We ran r²SCAN on Sb3Te2 (R-3m) and found that its vF (rms) is 7.16 10⁵ m/s, its plasma energy along the a direction is 4.81 eV, its plasma frequency along the b axis is 4.81 eV and its ωp,c is 4.20 eV.